DFT results

Calculations on As4 Ca2 F2 Fe4 K1 (I4/mmm) with r2SCAN meta-GGA yield a K 3p orbital occupancy per atom of 6.0, a mean energy of the filled potassium 3p states measured from the Fermi level of -14.55 eV, a Fe 3d orbital occupancy per atom of 6.7, a mean energy of the filled iron 3d states measured from the Fermi level of -2.87 eV, an As 4s orbital occupancy per atom of 1.7 and a mean energy of the filled arsenic 4s states measured from the Fermi level of -11.12 eV.
With r2SCAN meta-GGA, we obtain for Cu1 O12 Sr4 Ti3 (Im-3m) a magnetic moment per atom of 0.07 μB/atom.
Calculations on Cs2 Ir1 O6 Sr1 (Fm-3m) with r2SCAN meta-GGA yield a magnetic polarization J of 0.061 T and a spin polarization P at the Fermi energy of 72 %.
With r²SCAN+rVV10, we obtain for Pt4 Sb4 Sr3 (Immm) a L* value of 69, a CIE 1976 a* coordinate of -1, a CIELAB b* (+ yellow, − blue) of 6 and a CIE 1976 a,b chroma of 6.
Calculations on B4 Hf1 Ta5 (P4/m) with r2SCAN meta-GGA yield a L* value of 77, a CIE 1976 a* coordinate of -2, a CIELAB b* (+ yellow, − blue) of 2 and a CIE 1976 a,b chroma of 3.
Calculations on Cu6 Ga5 Zr3 (Immm) with r2SCAN meta-GGA yield a resistivity × MFP, worst axis of 34.5 ×10⁻¹⁶ Ω m².
Calculations on La6 Mn1 S14 Sn2 (P3) with r2SCAN meta-GGA yield a Mn atomic magnetic moment μ(Mn) of 4.34 μB.
Calculations on KNa2Tl3F6 (C2/m) with r2SCAN meta-GGA yield an average volume per atom of 17.8 Å³ per atom.
With r2SCAN meta-GGA, we obtain for Hf1 Pd2 Zn1 (I4/mmm) an absorptive part ε_2 of the interband dielectric function averaged from 800 to 2500 nm of 31.
With r2SCAN meta-GGA, we obtain for La2MgSnO6 (P21/c) an average electron effective mass of 0.70 m_e.
With r²SCAN+rVV10, we obtain for K1 Li1 Pu2 Te4 (Cmcm) an average volume per atom of 33.5 Å³ per atom.
With r2SCAN meta-GGA, we obtain for Y5Al4 (C2/m) a resistivity × MFP, worst axis of 41.7 ×10⁻¹⁶ Ω m² and a spin polarization P of the electric current of 45 %.
With r2SCAN meta-GGA, we obtain for MnFe (Pmma) an Im ε_inter at ħω = 0.5 eV of 71, an Im ε_inter at ħω = 0.75 eV of 60, an Im ε_inter at ħω = 1 eV of 53, an Im ε_inter at ħω = 1.25 eV of 34, an Im ε_inter at ħω = 1.5 eV of 23 and an Im ε_inter at ħω = 2 eV of 24.
Calculations on Ba2 O6 Sc1 Sn1 (Fm-3m) with r2SCAN meta-GGA yield a ⟨V_Bader⟩(Ba) of 22.2 Å³, a ⟨V_Bader⟩(Sc) of 8.2 Å³, a ⟨V_Bader⟩(Sn) of 9.5 Å³ and a ⟨V_Bader⟩(O) of 13.6 Å³.
With r2SCAN meta-GGA, we obtain for Ag2 Pd3 Sn1 (Cmmm) a resistivity × MFP, worst axis of 20.4 ×10⁻¹⁶ Ω m².
With r2SCAN meta-GGA, we obtain for CaPd2In (P63/mmc) a bulk modulus B_0 of 69 GPa.
With r2SCAN meta-GGA, we obtain for Cs3 Gd1 O8 V2 (P-3m1) an E_form of -2.77 eV per atom.
With r²SCAN+rVV10, we obtain for In1 Se3 (P1) a hole DOS effective mass of 2.5 m_e, a VB effective density of states at 300 K of 9.9e+19 cm⁻³ and a ΔE(VB1–VB2) of 0.42 eV.
Calculations on Al1 Nb6 Sn1 (Amm2) with r2SCAN meta-GGA yield an orbital-resolved DOS at E_F for Nb 4d (eV⁻¹ per Nb atom) of 0.57, an orbital-resolved DOS at E_F for Al 3p (eV⁻¹ per Al atom) of 0.26, an orbital-resolved DOS at E_F for Sn 5s (eV⁻¹ per Sn atom) of 0.015 and an orbital-resolved DOS at E_F for Sn 5p (eV⁻¹ per Sn atom) of 0.17.
With r2SCAN meta-GGA, we obtain for Hf3 Pd4 Si4 (Immm) a nearest-neighbour bond length d(Pd–Si) of 2.38 Å and a nearest-neighbour bond length d(Hf–Si) of 2.79 Å.
Calculations on P2 Pt1 S6 (R3) with r²SCAN+rVV10 shifted to the HSE06 gap yield a computed excess of the optical onset over the energy gap of 0.12 eV, a direct optical absorption onset E_onset at 10 μm⁻¹ of 2.26 eV, an optical absorption coefficient for vertical transitions at a wavelength of 589 nm of 0.00 per μm and a photovoltaic efficiency limit of a 0.5 μm film from direct optical transitions of 17.0 %.
With r2SCAN meta-GGA, we obtain for Pd1 Sc1 Sn4 (I4/mcm) a ⟨V_Bader⟩(Sc) of 12.9 Å³, a ⟨V_Bader⟩(Pd) of 20.2 Å³ and a ⟨V_Bader⟩(Sn) of 26.7 Å³.
Calculations on Cs2 Ni1 O12 Pu3 (P-1) with r²SCAN+U yield a Pu 5f orbital occupancy per atom of 4.7, a normalized first moment of the occupied Pu 5f projected density of states about the VBM of -2.18 eV, an O 2p orbital occupancy per atom of 4.5 and a normalized first moment of the occupied O 2p projected density of states about the VBM of -2.72 eV.
Calculations on Ca2Ru3RhSi4 (P-4m2) with r2SCAN meta-GGA yield an Im ε_inter at ħω = 3 eV of 10 and an Im ε_inter at ħω = 5 eV of 6.3.
With r2SCAN meta-GGA, we obtain for Cu1 Eu1 S1 Sc1 Se2 (Cmcm) a magnetic polarization J of 0.65 T.
Calculations on K2 La1 Np1 O6 (Fm-3m) with r2SCAN meta-GGA yield an average Bader charge of K of 0.87 e, an average Bader charge of La of 2.17 e, an average Bader charge of Np of 2.93 e and an average Bader charge of O of -1.14 e.
Calculations on Cu3 Ga8 Zn2 (P2/m) with r2SCAN meta-GGA yield a reflectivity for light of wavelength 450 nm of 77 %, a reflectivity for light of wavelength 550 nm of 78 %, a reflectivity for light of wavelength 633 nm of 77 % and a reflectivity for light of wavelength 650 nm of 77 %.
With r2SCAN meta-GGA, we obtain for Mg3 Rh1 Zn1 (Pmmn) an Im ε_inter at ħω = 0.5 eV of 91, an Im ε_inter at ħω = 0.75 eV of 49, an Im ε_inter at ħω = 1 eV of 29, an Im ε_inter at ħω = 1.25 eV of 20, an Im ε_inter at ħω = 1.5 eV of 15 and an Im ε_inter at ħω = 2 eV of 18.
Calculations on Ga3 Nb4 Ta1 (I4/mcm) with r2SCAN meta-GGA yield a modulus of the niobium nuclear quadrupole coupling e²Qq/h of 12.0 MHz and a maximum niobium nuclear quadrupole resonance (NQR) frequency of 1.93 MHz.
Calculations on Ni8 Pd1 Sc3 (R3m) with r2SCAN meta-GGA yield an average Bader charge of Sc of 1.56 e, an average Bader charge of Ni of -0.51 e and an average Bader charge of Pd of -0.62 e.
Calculations on Al2 Mg1 Se2 Te2 (C2) with r²SCAN+rVV10 yield an average electron effective mass of 0.36 m_e.
Calculations on LiYSiO4 (Pnma) with HSE06 hybrid DFT yield a computed band-gap energy of 6.64 eV.